Within r2SCAN+rVV10, atomic Cl adsorbed on bare tetragonal SrTiO3(001), SrO-ended (coverage 0.83 per nm²) (remark: the real surface's reconstruction is left out) is found to have a d_min(Cl_ads-Sr_surf) of 2.95 Å.